DFT results

## Co2 Ge2 Ni5 Ru1 Si6 [P1]
HISS results
density of states N(E) averaged over approximately EF ± 0.4 eV: 0.244 states/eV per atom

## YIrGe [Pnma], neutral Ir vacancy, 24-atom cell, from the pure elements
DFT (r2SCAN) results
formation energy E_f: 2.1 eV

## Ir1 Li1 Sb1 Sc1 [F-43m]
PET-OMAD-S (machine-learned potential) results
bulk elastic modulus: 123 GPa

## Al1 N2 Si1 Ti4(11-20) slab [P-6m2], 7.4-Å-thick slab
HSE12s results
calculated band gap Eg: 0.0 eV

## Au5 Sn1 Y6(0 1 0) slab [Cmmm], 22.8-Å-thick slab
vdW-DF2 results
density of states N(E) averaged over approximately EF ± 0.2 eV: 0.735 states/eV per atom

## Pb4SnS4Se [Imm2], (010) surface, 11.8 Å film
r2SCAN+rVV10+SOC results
remark: doubtful: it includes the strain energy of another functional's geometry
surface formation energy: 0.2 J/m^2

## Ag1 Ba2 [P31m], neutral Ag vacancy (VAg) (site 1 of 2), Ba-rich limit, 27-atom supercell
DFT (PBEsol) results
formation energy E_f: 0.5 eV

## Au3 Cu1 Ga2 [Pmmn]
r2SCAN-L results
remark: doubtful: it includes the strain energy of another functional's geometry
formation energy from the elements: -0.1 eV atom⁻¹